- C at an interstitial site in the Σ9(114)[1-10] symmetric tilt grain boundary of bcc W, one C atom per 0.21 nm² of boundary, pulled along its normal at 0 K with the lateral lattice held, 34-site bicrystal 4.5 Å across at its narrowest with boundaries 13 Å apart: r²SCAN (remark: not checked against measurements) ideal tensile strength change vs. pristine GB 25.4 %
- Σ = 5 (310) symmetric tilt boundary about [001] in fcc copper decorated with substitutional lead, one Pb atom per 0.20 nm² of boundary, pulled along its normal at 0 K with the lateral lattice held, 40-site bicrystal 3.6 Å across at its narrowest with boundaries 12 Å apart: PBEsol (remark: not checked against measurements) ideal tensile strength change vs. pristine GB -30.3 %
- C solute occupying an interstice in the Σ3 (111)/[1-10] symmetric tilt GB of bcc Mo, one C atom per 0.17 nm² of boundary, pulled along its normal at 0 K with the lateral lattice held, 30-site bicrystal 4.5 Å across at its narrowest with boundaries 14 Å apart: RPBE (remark: not checked against measurements; the boundary with C gave way in part first, so it may depend much on the loading steps; too small to tell from the scatter between runs) ideal tensile strength change vs. pristine GB -0.4 %